We ran transition-state theory on optB88-vdW//r2SCAN+rVV10 on tricarbonyl(trimethylenemethane)ruthenium adsorbed on a full inhibitor layer of acetylacetone (enol) (bound by Hacac → C5H7O2* + ½ H2; 3.3 per nm²), less one molecule per cell, on bare Mo(110) surface (A = 1.54 nm², P = 10 Pa) (remark: not checked against measurements; it binds more strongly between the inhibitors; rates may be too high at low temperature; with estimated vibrations) and found that its log10 of the equilibrium fractional coverage by the intact molecule, ignoring reactions (250 °C) is -7.7.
We ran transition-state theory on rev-vdW-DF2//r2SCAN+rVV10 on (cyclopentadienyl)tris(dimethylamido)hafnium adsorbed on a full inhibitor layer of 1-hexyne (bound by BuCCH + OH* → C6H9* + H2O; 5.0 per nm²) on OH-terminated amorphous HfO2 (6.7 OH nm⁻²) (A = 1.19 nm², P = 10 Pa) (remark: not checked against measurements; one patch of a glass that a learned potential made; with estimated vibrations) and found that its log10 of the equilibrium fractional coverage by the intact molecule, ignoring reactions (250 °C) is -8.9.